When Pd4Au (Immm, orthorhombic) is calculated with r²SCAN, the a-axis length is 2.802 angstrom, the b-axis lattice constant is 3.927 angstrom, the unit cell dimension c is 14.03 angstrom, the ρ is 13.40 g/cm³, the mean nearest-neighbour distance is 2.759 angstrom and the separation of the closest pair of atoms is 2.748 angstrom.
When Cs4Ga2H8ClF (I4/mmm, tetragonal) is calculated with GGA-PBEsol, the E_mix (ref. Cs2GaH4F and Cs2GaH4Cl, both P4/mmm) is -6.519 meV atom⁻¹.
When the (110) facet of YRhPdZn (F-43m, cubic) (11.4 Å film) is calculated with HSE (remark: doubtful: it includes the strain energy of another functional's geometry), the surface energy γ is 1.14 J/m².
When Ta3NbIr5 (Imm2) is calculated with DFT-LDA (remark: doubtful: the cells may differ in a second way, such as a distortion that only some of them made, so their differences needn't come from the stated change), the average DOS within approximately ±0.4 eV of the Fermi level is 0.593 states/eV per atom.
We ran r²SCAN on a selenium-on-sulfur substitution (site 2 of 2) in Y6As2PS3 (P-1, triclinic) (1 in 9) and found that its average DOS within approximately ±0.4 eV of the Fermi level is 0.301 states/eV per atom.
We ran HSE on the (001) facet of Gd2S3 (gadolinium sesquisulfide) (Pnma, orthorhombic) (7.5 Å film) and found that its net magnetization is 2.80 μB per atom.
We ran optB88-vdW on a neutral interstitial copper atom in Hf2Ti2S5Se3 (Pm, monoclinic) (24-atom cell) and found that its calculated E_gap (HOMO-LUMO) is 0.000 eV.
We ran MACE-MPA-0 (machine-learned potential) on a neutral S-on-Sn antisite in Sn2HgS3 (I4/mmm) (30-atom cell, from the pure elements) and found that its energy of formation is 1.33 eV.